DFT results

crystal  symmetry  method  result
ZrGeTe4  Cmc2_1  r2SCAN+rVV10  percentage change in lattice constant a for a volume change of 1% 0.15; Δb/b (%) per 1% ΔV/V 0.67; axial strain εc (%) at a volume strain of 1% 0.18
Pd2SrGe2  I4/mmm  r2SCAN meta-GGA  percentage change in lattice constant a for a volume change of 1% 0.32; axial strain εc (%) at a volume strain of 1% 0.36
GaInCu2Te4  I-42m  r2SCAN+rVV10  percentage change in lattice constant a for a volume change of 1% 0.34; axial strain εc (%) at a volume strain of 1% 0.33
ZnCd3Te4  I-42m  r2SCAN+rVV10  percentage change in lattice constant a for a volume change of 1% 0.33; axial strain εc (%) at a volume strain of 1% 0.33
MgBa2Ge2O7  P-42_1m  r2SCAN meta-GGA  percentage change in lattice constant a for a volume change of 1% 0.32; axial strain εc (%) at a volume strain of 1% 0.36
HfTiO4  P21212  r2SCAN meta-GGA  percentage change in lattice constant a for a volume change of 1% 0.27; Δb/b (%) per 1% ΔV/V 0.33; axial strain εc (%) at a volume strain of 1% 0.40
B2CS  I-42d  r2SCAN meta-GGA  percentage change in lattice constant a for a volume change of 1% 0.35; axial strain εc (%) at a volume strain of 1% 0.30
lanthanum orthotellurate  P2_12_12_1  r2SCAN meta-GGA  percentage change in lattice constant a for a volume change of 1% 0.23; Δb/b (%) per 1% ΔV/V 0.38; axial strain εc (%) at a volume strain of 1% 0.39
copper(I) oxide  Imma  r2SCAN meta-GGA  percentage change in lattice constant a for a volume change of 1% 0.15; Δb/b (%) per 1% ΔV/V 0.00; axial strain εc (%) at a volume strain of 1% 0.85
antiperovskite Sr3GeO  Pnma  r2SCAN+rVV10  percentage change in lattice constant a for a volume change of 1% 0.37; Δb/b (%) per 1% ΔV/V 0.34; axial strain εc (%) at a volume strain of 1% 0.29
bismuth nickel manganese oxide  C2/c  r2SCAN+U  percentage change in lattice constant a for a volume change of 1% 0.36; Δb/b (%) per 1% ΔV/V 0.43; axial strain εc (%) at a volume strain of 1% 0.24
Mo7La7O30  R-3  r2SCAN+U  percentage change in lattice constant a for a volume change of 1% 0.38; axial strain εc (%) at a volume strain of 1% 0.24
TiZr2O6  P4_2/mnm  r2SCAN meta-GGA  percentage change in lattice constant a for a volume change of 1% 0.40; axial strain εc (%) at a volume strain of 1% 0.19
RuYO3  Pnma  r2SCAN meta-GGA  percentage change in lattice constant a for a volume change of 1% 0.09; Δb/b (%) per 1% ΔV/V 0.39; axial strain εc (%) at a volume strain of 1% 0.52
Fe3YSr2O8  P4/mmm  r2SCAN+U  percentage change in lattice constant a for a volume change of 1% 0.24; axial strain εc (%) at a volume strain of 1% 0.53
ZnCdMg30O32  P4/mmm  r2SCAN meta-GGA  percentage change in lattice constant a for a volume change of 1% 0.33; axial strain εc (%) at a volume strain of 1% 0.34
Cr2MnO8  P-3  r2SCAN+U+rVV10  percentage change in lattice constant a for a volume change of 1% 0.25; axial strain εc (%) at a volume strain of 1% 0.50
W7Ti  P4/mmm  r2SCAN meta-GGA  percentage change in lattice constant a for a volume change of 1% 0.33; axial strain εc (%) at a volume strain of 1% 0.34
barium tritelluride  P-42_1m  r2SCAN+rVV10  percentage change in lattice constant a for a volume change of 1% 0.30; axial strain εc (%) at a volume strain of 1% 0.40
Pb5P3O12Br  P6_3/m  r2SCAN meta-GGA  percentage change in lattice constant a for a volume change of 1% 0.41; axial strain εc (%) at a volume strain of 1% 0.18
RbMgCO3F  P-62m  r2SCAN meta-GGA  percentage change in lattice constant a for a volume change of 1% 0.26; axial strain εc (%) at a volume strain of 1% 0.48
D1a Ni4W  -  r2SCAN meta-GGA  percentage change in lattice constant a for a volume change of 1% 0.35; axial strain εc (%) at a volume strain of 1% 0.31
V4Cu3S8  Cm  r2SCAN meta-GGA  percentage change in lattice constant a for a volume change of 1% 0.36; Δb/b (%) per 1% ΔV/V 0.41; axial strain εc (%) at a volume strain of 1% 0.28
Li2C6H4O8S2·2H2O  P-1  r2SCAN+rVV10  percentage change in lattice constant a for a volume change of 1% 0.41; Δb/b (%) per 1% ΔV/V 0.27; axial strain εc (%) at a volume strain of 1% 0.24